When interstitial Cr at the 30° Shockley partial in Si [Fd-3m] (Burgers vector 1/6⟨112⟩, line along ⟨110⟩, glide plane (111), core structure: glide set, with its core atoms paired along the line, one defect per 15.4 Å of line) is calculated with HSE06 on r2SCAN geometries (remark: the same calculation in r2SCAN missed its lab check), the Eb to the dislocation (q = +1, Eb > 0 attractive) is 0.57 eV.

We ran dielectric-dependent r2SCAN hybrid on r2SCAN geometries on Al on Si's site at the Si core of the basal 30° Shockley partial in SiC [P63mc] (4H polytype, Burgers vector 1/3⟨1-100⟩, line along ⟨11-20⟩, glide plane (0001), core structure: glide set, with its core atoms paired along the line, one defect per 12.3 Å of line) (remark: the same calculation in r2SCAN missed its lab check in Si) and found that its Eb to the dislocation (q = -1, Eb > 0 attractive) is 0.37 eV.

We ran r2SCAN meta-GGA on Cu on Ga's site at the Ga core of the 30° Shockley partial in GaAs [F-43m] (Burgers vector 1/6⟨112⟩, line along ⟨110⟩, glide plane (111), core structure: glide set, with its core atoms paired along the line, one defect per 16.0 Å of line) (remark: this method missed its lab check in Si) and found that its segregation energy to the dislocation with EF at VBM + 0.18 eV, sign chosen so that positive means attraction is 1.13 eV and its segregation energy to the dislocation with EF at VBM + 0.88 eV, sign chosen so that positive means attraction is -0.06 eV.

We ran RPBE on PBEsol geometries on interstitial O at the 1/2⟨111⟩ edge dislocation in Mo [Im-3m] (b = 1/2⟨111⟩, line direction ⟨112⟩, slip plane (110), defect spacing of 7.7 Å along the line) (remark: the same calculation in r2SCAN missed its lab check in other metals) and found that its segregation energy to the dislocation, sign chosen so that positive means attraction is 2.11 eV.

We ran r2SCAN on PBEsol geometries on Si on W's site at the 1/2⟨111⟩ edge dislocation in W [Im-3m] (b = 1/2⟨111⟩, line direction ⟨112⟩, slip plane (110), defect spacing of 7.7 Å along the line) (remark: this method missed its lab check) and found that its segregation energy to the dislocation, sign chosen so that positive means attraction is 1.55 eV.